DFT results

ScAsO3 (space group R3m) | DFT (PBEsol) | compression modulus 90 GPa